According to HSE06 (partly with r2SCAN force constants) + T-matrix and Boltzmann transport, Pd on the Si site (Pd(Si)) in 3C-SiC (space group F-43m) (charge +2, no free-carrier scattering, 1e20 defects/cm³) (remark: the same calculation in r2SCAN missed its lab check on dopants that give free carriers; from a small supercell, whose images affect the defect strongly) has an average phonon-defect relaxation rate 1/τ at 2 THz, mass mismatch only of 0.64 ns⁻¹, an average phonon-defect relaxation rate 1/τ at 3 THz, mass mismatch only of 4.8 ns⁻¹, an average phonon-defect relaxation rate 1/τ at 4 THz, mass mismatch only of 30 ns⁻¹, an average phonon-defect relaxation rate 1/τ at 6 THz, mass mismatch only of 350 ns⁻¹, an average phonon-defect relaxation rate 1/τ at 8 THz, mass mismatch only of 89 ns⁻¹ and an average phonon-defect relaxation rate 1/τ at 12 THz, mass mismatch only of 58 ns⁻¹.
At the r2SCAN+rVV10 level, a shorted capacitor of wurtzite AlN (0001) between N-ended WN(0001) electrodes (8 cation planes thick, NiAs-type WN strained to fit the film, abrupt single-domain model) (remark: the same calculation in HSE06 missed its lab check; an electrode reconstructed; sensitive to spin) shows an electron Schottky barrier height with polarization pointing away from the interface of 4.03 eV, an electron injection barrier at the electrode to which the polarization points of 4.14 eV, a hole barrier height for polarization directed away from the interface of 0.90 eV and a Φ_p (P pointing toward the interface) of 0.79 eV.
At the CCSD(T)//ωB97X-D3(BJ) level, the gas-phase electron-impact dissociative ionization GeH2Br2 + e⁻ → Br⁺ + GeH2Br + 2e⁻ (remark: not checked against measurements) shows a thermodynamic threshold energy at 0 K of 15.10 eV.
According to binary-encounter-Bethe (BEB) theory on Hartree-Fock orbitals with an ωB97M-V threshold, gaseous Ge(NMe2)3 (name: tris(dimethylamido)germanium) (remark: not checked against measurements) has a Maxwellian-averaged ionization rate coefficient at an electron temperature of 2 eV of 1.1e-15 m³/s, a Maxwellian-averaged ionization rate coefficient at an electron temperature of 3 eV of 6.7e-15 m³/s, a Maxwellian-averaged ionization rate coefficient at an electron temperature of 5 eV of 3.7e-14 m³/s and a Maxwellian-averaged ionization rate coefficient at an electron temperature of 10 eV of 1.8e-13 m³/s.
According to rev-vdW-DF2, the reaction hfac* → CHC(CF3)O* + CF3CO* on Rh(211) (hfac: hexafluoroacetylacetonate) (remark: not checked against measurements) has a Δ_rE for separately adsorbed species of 0.04 eV.
At the r2SCAN+rVV10 level, a single Ru adatom on the Mo(110) surface whose outermost layer is one-quarter Sb (remark: the added element's arrangement is assumed) shows a d_TS(ad–Mo), shortest, lowest-barrier hop of 2.18 Å, a transition-state height above the clean surface's topmost atom, for the lowest-barrier hop of 1.33 Å, an atoms-in-molecules (AIM) charge at the saddle point of the minimum-barrier hop of -0.39 e and a magnitude of the Hirshfeld atomic spin population N↑ − N↓ of the adatom at the easiest hop's saddle point of 0.00 μB.
At the harmonic transition-state theory on r2SCAN+rVV10//rev-vdW-DF2 level, the reaction SiN(CH3)2* + H* → HN(CH3)2* + Si* on Si/Ti-terminated C54-TiSi2(131) (axes a < b < c) (remark: the same calculation in rev-vdW-DF2 missed its lab check on barriers) shows a log₁₀(k_1/s⁻¹), forward step, per site with θ = 1 for each adsorbed reactant, T = 200 °C of 1.7, a log₁₀(k_1/s⁻¹), forward step, per site with θ = 1 for each adsorbed reactant, T = 300 °C of 3.9, a log₁₀(k_1/s⁻¹), forward step, per site with θ = 1 for each adsorbed reactant, T = 400 °C of 5.4 and a log10 of the reverse rate constant in s⁻¹ at 300 °C, per site at unit coverages of 2.3.
According to CCSD(T)//PBE0-D3(BJ), the gas-phase reaction Al(N(CH3)2)Br2 → AlBr2 + N(CH3)2 (remark: not checked against measurements) has a molar reaction enthalpy at 298 K of 391.3 kJ/mol.
At the rev-vdW-DF2 level, the reaction Me-amd* + HI* → HMe-amd* + I* on Cu(111) (HMe-amd: N,N'-dimethylacetamidine, Me-amd: N,N'-dimethylacetamidinate) (remark: not checked against measurements) shows a Δ_rE for separately adsorbed species of -1.62 eV.
At the DFT-PBEsol level, Cu1 Sr1 (space group P63/mmc) (r2SCAN structure) (remark: without dispersion, so weakly bound layers or chains may lie too far apart) shows an average Fermi velocity of 5.92 ×10⁵ m/s.
According to r2SCAN-D4//PBE0-D3(BJ), the gas-phase reaction Al(nPr)Cl2 → AlCl2 + nPr (remark: not checked against measurements) has a bond strength as the dissociation enthalpy at T = 298 K of 301.6 kJ/mol.
According to B2GP-PLYP-D3(BJ)//ωB97X-D3(BJ), gaseous CuCp(OH2) (name: aqua(cyclopentadienyl)copper) (remark: not checked against measurements) has a first vertical ionization energy of 6.99 eV, an AIE (cation rearranges) of 6.79 eV, an E(neutral) − E(anion) with both at the neutral equilibrium geometry of 0.20 eV, an adiabatic electron affinity for forming the anion as weakly bound fragments of 0.27 eV and an E(neutral) − E(anion) at the optimised anion geometry (weakly bound fragments) of 1.53 eV.